Calculated properties

compound	space group	system	experiment	functional	remark	result
cubic Sc-Hf-Fe compound ScHfFe4	F-43m	neutral Fe vacancy (VFe), 24-site supercell	-	PBEsol	-	electronic density of states near the Fermi level (within about 0.4 eV) 0.983 states/eV per atom; spin polarization ratio near the Fermi energy -5.82 %; cell spin magnetic moment 18.5 μB; maximum atom-resolved spin moment 1.607 μB
tetragonal lithium manganese arsenide LiMnAs	P4/nmm	neutral C interstitial (C_i), 24-site supercell	-	PBEsol	-	electronic density of states near the Fermi level (within about 0.4 eV) 0.319 states/eV per atom; cell spin magnetic moment 0.000 μB; maximum atom-resolved spin moment 3.303 μB
tetragonal Ti-Nb-Al compound Ti4Nb3Al9	P4/mmm	Mn-on-Ti substitution (MnTi) (site 2 of 3), 1/8 substitution	-	optB88-vdW	-	electronic density of states near the Fermi level (within about 0.4 eV) 0.616 states/eV per atom; spin polarization ratio near the Fermi energy -4.20 %; cell spin magnetic moment 1.943 μB; maximum atom-resolved spin moment 2.567 μB
CuIn5O8	F-43m	neutral In vacancy (4-fold site), 28-atom cell	-	RPBE	doubtful	electronic density of states near the Fermi level (within about 0.4 eV) 0.525 states/eV per atom
tetragonal Li-Ca compound LiCa	P4/mmm	-	-	AM05	-	electronic density of states near the Fermi level (within about 0.4 eV) 0.917 states/eV per atom; Drude plasma energy ħω_p averaged over directions 5.376 eV; unscreened plasma energy in the basal plane 5.375 eV; Drude plasma energy ħω_p along the c axis 5.377 eV; orientation-averaged ρλ product 11.17 10⁻¹⁶ Ω m²; in-plane ρ0 × λ (⊥ c) 11.18 10⁻¹⁶ Ω m²
Sn2GeSi	R3m	Sb substituting for Sn (next to 1 Si and 3 Sn), 1 in 14	-	r2SCAN	-	electronic density of states near the Fermi level (within about 0.4 eV) 0.172 states/eV per atom
Hf4CN3	Pm-3m	-	-	PBE	-	electronic density of states near the Fermi level (within about 0.4 eV) 0.252 states/eV per atom
rhombohedral Nb-W-Mo compound NbW3Mo3	R3m	neutral Mo vacancy (VMo) (next to 3 Mo, 3 Nb and 2 W), 28-site supercell	-	PBE	-	electronic density of states near the Fermi level (within about 0.4 eV) 0.569 states/eV per atom
orthorhombic titanium niobium silicide TiNbSi4	F222	-	-	PW91	-	electronic density of states near the Fermi level (within about 0.4 eV) 0.277 states/eV per atom
simple cubic As	-	-	As (R-3m): Young's modulus 39 GPa	PBE	-	electronic density of states near the Fermi level (within about 0.4 eV) 0.437 states/eV per atom; G_Hill 36.19 GPa; Hill-averaged Young's modulus 94.09 GPa; elastic stiffness c11 167.9 GPa; elastic stiffness c12 33.74 GPa; elastic stiffness c44 23.32 GPa
IrCu	R-3m	neutral B interstitial, 32-atom cell	-	r2SCAN	-	electronic density of states near the Fermi level (within about 0.4 eV) 0.840 states/eV per atom
TaNb3C4	P-6m2	neutral Ta vacancy, 32-atom cell	-	PBEsol	doubtful: the average over energy may be far from the value at the Fermi level itself, and can even change the other way	electronic density of states near the Fermi level (within about 0.4 eV) 0.348 states/eV per atom
cubic chromium hydride CrH2	Fm-3m	Hf-on-Cr substitution (HfCr), 1/8 substitution	-	PBEsol	not the ground state	electronic density of states near the Fermi level (within about 0.4 eV) 0.569 states/eV per atom; spin polarization ratio near the Fermi energy 12.97 %; maximum atom-resolved spin moment 1.318 μB
Sn2S2SeTe	P3m1	P substituting for S (site 3 of 4), 1 in 12	-	optB86b-vdW	-	electronic density of states near the Fermi level (within about 0.4 eV) 0.265 states/eV per atom
orthorhombic Ni-Ag-Cu-Sn compound Ni3AgCu2Sn2	Cmmm	Zn-on-Cu substitution (ZnCu) (next to 8 Ni and 4 Sn), with 12.5% zinc	-	r2SCAN	-	electronic density of states near the Fermi level (within about 0.4 eV) 0.447 states/eV per atom
hexagonal tantalum niobium nitride TaNbN2	P-6m2	neutral antisite Ta on the Nb sublattice (TaNb), 36-site supercell	-	PBEsol	-	electronic density of states near the Fermi level (within about 0.4 eV) 0.086 states/eV per atom